Simulation summary

| crystal | space group | system | theory | distance between tin and its closest atom in the bulk, charge +1 [Å] | q_Löwdin(Sn), bulk, defect charge +1 [e] |
|---|---|---|---|---|---|
| aluminium nitride | P6$_3$mc | substitutional Sn on the Al site at a pure-screw threading dislocation (b = c), b = [0001], line direction [0001], lowest-energy core found, one defect every 10.0 Å along the line | DFT (r2SCAN) | 2.03 | 1.47 |